Computed values

Calculations on the reaction Mo(CH2CHCH2)Cp(CO)2* → Mo(CH2CHCH2)Cp(CO)* + CO* on Mo(321) precovered with 6.6 CO per nm² (1.67 nm² cell) with rev-vdW-DF2 (remark: the saddle has no imaginary mode on a rigid slab; the saddle is mainly another motion than the bond's breaking) yield a molybdenum-carbon distance in the activated complex (bond being broken) of 3.20 Å, a net charge on the adsorbate at the saddle point (Bader partitioning) of -2.81 e and a ΔZPE‡ (forward) of 0.01 eV.